Simulation summary

crystal, symmetry, theory, remark, result, observed
Sc2Mn3Ru, "P6_3/mmc, no. 194", r2SCAN, -, absorption of a small sphere in water (400 to 700 nm) 14 μm²/μm³; absorption of a small sphere in water (700 to 1350 nm) 4.0 μm²/μm³, -
SrNi4P6, "C2/c, no. 15", r2SCAN, -, electron mass (at 13° from [101]) 0.16 m_e; electron mass (along b) 0.73 m_e; electron mass (at 23° from a) 0.75 m_e, -
BaAcTcN4, P21/m, r2SCAN, -, nearest neighbours (Tc–N) 1.79 Å; nearest neighbours (Ac–N) 2.58 Å; nearest neighbours (Ba–N) 2.83 Å, -
La2Cu3Ga4Sn, "P-4m2, no. 115", r2SCAN, -, mean Bader charge (La) 1.48 e; mean Bader charge (Cu) -0.51 e; mean Bader charge (Ga) -0.29 e; mean Bader charge (Sn) -0.27 e, -
CsV2O5, "P2_1/c, no. 14", r²SCAN+U, -, shear modulus 18.1 GPa; Young's modulus 44.8 GPa; Poisson ratio 0.24; density 3.79 g/cm³; hydrostatic bulk modulus 23.1 GPa; universal anisotropy index 1.3, density 3.87 g/cm³ (monoclinic)
Ca2IrZn2, "C2/m, no. 12", r2SCAN, -, states at Fermi level with spin-orbit coupling 0.44 per eV per atom; cohesive energy with spin-orbit coupling 3.09 eV/atom, -
Ta2NbBe9, "R-3m, no. 166", r2SCAN, -, plasma frequency 3.49 eV; rms Fermi velocity 4.61 ×10⁵ m/s; resistivity times mean free path 19.4 ×10⁻¹⁶ Ω m²; lowest plasma frequency 3.03 eV; highest plasma frequency 3.69 eV; resistivity times mean free path along best axis 17.8 ×10⁻¹⁶ Ω m², -
Sc3HfPd4, R-3m, r2SCAN, -, bulk modulus 125 GPa, -
TaNbRhIr, I-4m2, r2SCAN, -, mean Bader basin volume (Ta) 13.4 Å³; mean Bader basin volume (Nb) 12.9 Å³; mean Bader basin volume (Rh) 16.8 Å³; mean Bader basin volume (Ir) 19.8 Å³, -
Rb3Sr2TaO6, "C2/m, no. 12", r²SCAN shifted to the HSE06 gap, -, refractive index at long wavelengths 1.84; electronic permittivity 3.37; refractive index at 589 nm 1.87; birefringence at long wavelengths 0.026; birefringence at 589 nm 0.026; Abbe number 35, -
Zr4BTe4, "C2/m, no. 12", r2SCAN, -, "electrons per atom (filled shells, Zr 4d) 3.0; band centre from the Fermi level (filled shells, Zr 4d) -2.47 eV; electrons per atom (filled shells, B 2p) 2.6; band centre from the Fermi level (filled shells, B 2p) -2.11 eV; electrons per atom (filled shells, Te 5s) 1.7; band centre from the Fermi level (filled shells, Te 5s) -11.55 eV", -
NH4CaCl3, "Pmc2_1, no. 26", r²SCAN + SOC, -, r2SCAN gap with the coupling 5.69 eV, -
langasite-type Sr3Fe3SbSi2O14, -, r²SCAN+U, -, mean spins with what they induce (Fe) 5 μB, -
MnRh6Pt, P4/mmm, r2SCAN, -, bulk modulus 248 GPa, -
TaV2W2, "R-3m, no. 166", r2SCAN, -, formation energy 0.0 eV per atom, -
Sr2Pt4BiSb3, P-4m2, r2SCAN, -, nearest neighbours (Pt–Sb) 2.61 Å; nearest neighbours (Pt–Bi) 2.76 Å; nearest neighbours (Sr–Pt) 3.46 Å, -
Rh4IrPt5, "P-1, no. 2", r2SCAN, -, elastic constant (C24) -15.1 GPa; elastic constant (C25) 11.3 GPa; elastic constant (C26) 15.0 GPa; elastic constant (C34) 11.4 GPa; elastic constant (C35) -22.2 GPa; elastic constant (C36) 3.3 GPa, -
Nd4MgRu, "F-43m, no. 216", r2SCAN, -, elastic constant (C11) 78.6 GPa; elastic constant (C12) 36.1 GPa; elastic constant (C44) 21.1 GPa, -
Sc8Ag2Zn, "C2/m, no. 12", r2SCAN, -, magnetic moment 0.0 μB per atom, -
Ti2IrZn5, Pbam, r2SCAN, -, states at the Fermi level 0.50 per eV per atom, -
Rh2GeBi, "Pmc2_1, no. 26", r2SCAN, -, theoretical band gap with spin-orbit coupling 0.00 eV, -
Nb4Ga2C, "Fd-3m, no. 227", r2SCAN, -, volume 15 Å³ per atom, -
VW5Mo4, "P4/mmm, no. 123", r2SCAN, "metallic, and in good metals electrons carry most of the heat", bulk over shear modulus 2.16; longitudinal sound speed 5.69 km/s; transverse sound speed 3.04 km/s; mean sound speed 3.40 km/s; Debye temperature 406 K; minimum lattice thermal conductivity 1.1 W/(m K), -
HfZrPd4Zn2, P4/mmm, r2SCAN, -, plasma frequency 5.20 eV; rms Fermi velocity 5.59 ×10⁵ m/s; resistivity times mean free path 10.6 ×10⁻¹⁶ Ω m²; lowest plasma frequency 5.18 eV; highest plasma frequency 5.21 eV; resistivity times mean free path along best axis 10.5 ×10⁻¹⁶ Ω m², -